{"compound": "AlGa₄InN₆", "space_group": "Cm", "method": "GGA-PBE", "volume [Å³ per atom]": 12}
{"compound": "Nb₃CN₂", "space_group": "P-6m2", "system": "-4.5% biaxial strain in the (0001) plane, other dimensions held", "method": "GGA-PBE", "density of states within about 0.2 eV of the Fermi energy [states/eV per atom]": 0.359, "ΔE vs. the undeformed cell [meV per atom]": 114.8, "mean biaxial stress (tension positive) [GPa]": -40.36}
{"compound": "Zr₂SrBaO₆", "space_group": "Pmm2", "system": "-1.5% biaxial strain in the (001) plane", "method": "rigid-ion Morse (force field)", "remark": "doubtful", "ΔE vs. the undeformed cell [meV per atom]": 9.425, "mean biaxial stress (tension positive) [GPa]": -7.195}
{"compound": "H2TaNbO6", "space_group": "C2/c", "method": "GGA-PBE", "formation enthalpy [eV/atom]": -2.2}